Computed values

According to r²SCAN, the Al-N pair (Al(Hf)–N(O)) in o-hafnium dioxide (Pca2₁) (net charge +3, oxygen site of coordination number 3, defect symmetry C1) has a mean N–O distance (defect N to 2 O neighbours) of 1.350 Å, a mean Al–O distance (defect Al to 3 O neighbours) of 1.824 Å and a total spin magnetic moment of 1 μB.

At the PBEsol on HSE06 geometries level, Os replacing Ga in zinc blende gallium monoarsenide (charge 0, spin 1/2, about C3v symmetry, nucleus: Ga with 4 As at 2.45 to 2.46 Å, 4.09 Å from the atom with the most spin, mean of 3 alike) (remark: sensitive to the k-mesh) shows a spin density integrated over the atom's Voronoi cell of 0.036 electrons.

According to HSE06, the Li-Y pair (Li(Al)–Y(Al)) in wurtzite aluminium nitride (P6₃mc) (energetically preferred configuration in each charge state) (remark: not checked against measurements) has an E_f(strained) − E_f(unstrained) for q = -2 at E_F = E_VBM, hydrostatic ΔV/V_0 = -1.5% of 309 meV, an E_f(strained) − E_f(unstrained) for q = -2 at E_F = E_VBM, hydrostatic ΔV/V_0 = +1.5% of -314 meV, a ΔE_form (-2% biaxial strain, (001) plane, q = -2, E_F at VBM) of 1232 meV, a ΔE_form (+2% biaxial strain, (001) plane, q = -2, E_F at VBM) of -1322 meV, a ΔE_form (-1% strain, uniaxial stress ∥ [100], q = -2, E_F at VBM, most stable orientation) of 224 meV and a ΔE_form (+1% strain, uniaxial stress ∥ [100], q = -2, E_F at VBM, most stable orientation) of -249 meV.

According to PBEsol ΔSCF on r²SCAN+rVV10 geometries, a C atom (in C4H12NO3Si; bonded to 3 H and C; C-C 1.51 Å) of the adsorbed product of the step O-SiH2(NEt2)* + O3 → O-SiH2(NEtCHMe-OOOH)* (earlier: SiH2(NEt2)2 binds at O-H and loses NEt2 as HNEt2) on (101)-oriented α-cristobalite SiO₂ with a single-silanol surface concentration of 4.9 × 10¹⁴ cm⁻² (areal coverage of 0.61 per square nanometer) (remark: not checked against measurements; the product may have lower forms) has a ΔBE(C 1s) relative to the C bonded to 3 H and C in gaseous bis(diethylamino)silane of 0.58 eV.

At the G0W0@ωB97X-D3(BJ)//ωB97X-D3(BJ) level, gaseous BMe3(AsH3) (name: (arsine)trimethylboron) shows a binding energy of the occupied level numbered 7 from the HOMO, degenerate sets counted once of 15.2 eV.

According to r²SCAN, a Zn atom (bonded to 4 O at 1.95 to 2.05 Å) (the higher in coupling of 2 such) in amorphous ternary oxide containing gallium and zinc in a mole ratio of 1 to 1 (quenched sample no. 5, free of defects) (remark: such values missed their lab check; a learned potential made the glass) has a nuclear quadrupole coupling constant C_Q of ⁶⁷Zn of 14.7 MHz and an electric field gradient asymmetry parameter of 0.79.

According to r²SCAN, a Ga atom (bonded to 4 O; 3.96 Å from the defect) at an O vacancy holding two H (charge 0; as two H on metals; the missing O was bonded to 3 In and 1 Ga; nearest metals Ga at 1.9 Å, In at 2.3 Å, In at 2.4 Å, In at 2.8 Å and Zn at 3.3 Å) in low-density a-InGaZnO₄ (ρ = 5.53 g/cm³) (remark: not checked against measurements; a learned potential made the glass; includes a lasting rearrangement of the glass; with the core hole its sign may differ) has an initial-state chemical shift of the Ga 1s binding energy from its mean in the defect-free film of -0.02 eV and an initial-state gallium 1s core-electron binding energy minus that of the same atom without the defect of -0.02 eV.

According to RPBE on rescaled r²SCAN geometries, a free-standing 1.54 nm diameter [110] nanowire of Nb (Im-3m) (48 atoms per repeat) (remark: not checked against measurements) has a per-atom excess energy E_exc vs. bulk (0 K) of 0.646 eV per atom and a surface excess energy based on nominal area at 0 K of 2.15 J m⁻².

According to rev-vdW-DF2, NO adsorbed on the (111) face of rhodium already covered with 1.9 cyclopentadienyl ligands per square nanometer (1.57 nm² surface supercell) (remark: this method missed its lab check on clean surfaces) has an E_ad (negative = bound) of -2.80 eV.

According to r²SCAN, an O atom (bonded to 2 Ga and 2 Zn; 3.68 Å from the defect) at an O vacancy holding two H (charge 0; as two H on metals; the missing O was bonded to 2 Ga and 2 Zn; nearest metals Ga at 2.2 Å, Ga at 2.4 Å, Zn at 2.5 Å, Zn at 2.6 Å and Ga at 3.6 Å) in amorphous ternary oxide containing gallium and zinc in a mole ratio of 2 to 1 (remark: such values missed their lab check; a learned potential made the glass) has a ¹⁷O quadrupole coupling constant (C_Q) of -2.27 MHz and an electric field gradient asymmetry parameter of 0.53.

At the r²SCAN level, an In atom (bonded to 6 O; 3.53 Å from the defect) at an O vacancy with one H 2.8 Å away (charge -1; as H on metal; the missing O was bonded to 4 In; the metals nearest to the vacant site are In at 1.7 Å, In at 2.0 Å, In at 2.2 Å, In at 2.4 Å and Ga at 3.4 Å) in amorphous phase of In-Ga-Zn-O with 3:2:1 cation stoichiometry (remark: such values missed their lab check, which had only other elements; a learned potential made the glass; it may ionize in a larger cell; metals trap two of the electrons, and in HSE06 such forms are almost never as stable as charge +1; the sign means little, as η is near 1) shows a C_Q (e²qQ/h) of ¹¹⁵In of 156 MHz and an electric field gradient asymmetry parameter of 0.99.

According to TASK on r²SCAN+rVV10 geometries, a shorted capacitor of polar (Pca21) Hf0.5Zr0.5O2 (001) on Ti-ended TiN(111) and under Pd(111) (8 cation planes thick, ordered alloy, rock-salt TiN and fcc Pd strained to fit the film, abrupt single-domain model, polarization counted from cubic fluorite, at the top electrode) (remark: the same calculation in r2SCAN+rVV10 missed its lab check; the top electrode is strained by up to 5.4%; includes any change in the interface's bonding) has a switching-induced shift of the electron injection barrier (P away from minus toward the electrode) of -1.40 eV.